According to DD-PBE0 on HSE06 geometries, the V_O-Al_La associate in hexagonal lanthanum(III) oxide (P-3m1) (charge -1, spin 1/2, on the O site with 4 La at a mean 2.39 Å, about Cs symmetry, nucleus: La with 7 O at 2.33 to 2.73 Å, 3.85 Å from the atom with the most spin, mean of 2 alike) (remark: hardly checked against measurements for such a metal; the orbital term is left out, and may be large; the isotropic part lacks core polarization) has an isotropic ¹³⁹La hyperfine coupling a of 16.1 MHz and an axial ¹³⁹La hyperfine coupling b (A∥ = a + 2b) of -0.37 MHz.